Calculations on ordered ZrSi0.5Ge0.5Te0.5Se0.5 (Pmm2) with HSE06 yield an energy of mixing from Zr2Si2TeSe and Zr2Ge2TeSe in the P4mm structure of 4.066 meV/atom.